Ti<sub>8</sub>Mo<sub>3</sub>N<sub>12</sub> (C2/m, #12)
functional: DFT (r2SCAN)
shear modulus: 178 GPa
modulus of elasticity: 438 GPa

SrGeO<sub>3</sub> (strontium metagermanate) (Ia-3, #206)
functional: DFT-PBEsol
shear modulus: 57 GPa
modulus of elasticity: 147 GPa

MgHfB<sub>4</sub> (Immm, #71)
functional: DFT (r2SCAN)
shear modulus: 189 GPa
modulus of elasticity: 433 GPa

Mo<sub>4</sub>AgB<sub>4</sub>Sb (I-42m, #121)
functional: DFT-PBEsol
shear modulus: 83 GPa
modulus of elasticity: 219 GPa

β-SeO2 (Pmc21)
functional: r²SCAN+rVV10
shear modulus: 18 GPa
modulus of elasticity: 45 GPa

W<sub>2</sub>As<sub>3</sub>TeSe<sub>3</sub> (P312, #149)
functional: r²SCAN+rVV10
shear modulus: 17 GPa
modulus of elasticity: 44 GPa

SrThCu<sub>2</sub>Ge<sub>2</sub>N<sub>2</sub> (P4mm, #99)
functional: DFT (r2SCAN)
shear modulus: 64 GPa
modulus of elasticity: 163 GPa

V<sub>5</sub>B<sub>6</sub> (Cmmm, #65)
functional: DFT (r2SCAN)
shear modulus: 253 GPa
modulus of elasticity: 589 GPa

Y<sub>3</sub>Ni<sub>25</sub> (P-3m1, #164)
functional: DFT (r2SCAN)
shear modulus: 81 GPa
modulus of elasticity: 210 GPa

K(HNO<sub>3</sub>)<sub>2</sub>(NO<sub>3</sub>) (P1, #1)
functional: r²SCAN+rVV10
shear modulus: 6 GPa
modulus of elasticity: 15 GPa

MgZr<sub>2</sub>TiN<sub>4</sub> (P4<sub>2</sub>/mmc, #131)
functional: DFT (r2SCAN)
shear modulus: 180 GPa
modulus of elasticity: 434 GPa

FeCoAlSi (F-43m, #216)
functional: DFT (r2SCAN)
shear modulus: 137 GPa
modulus of elasticity: 339 GPa

LuPSe (Pnma, #62)
functional: DFT (r2SCAN)
shear modulus: 57 GPa
modulus of elasticity: 139 GPa

YScO<sub>3</sub> (yttrium orthoscandate) (Pnma, #62)
functional: DFT (r2SCAN)
shear modulus: 89 GPa
modulus of elasticity: 230 GPa

Cu3Sb (P4/nmm)
functional: DFT (r2SCAN)
shear modulus: 20 GPa
modulus of elasticity: 51 GPa

BiCdO2Cl (P21/m)
functional: r²SCAN+D4
shear modulus: 20 GPa
modulus of elasticity: 55 GPa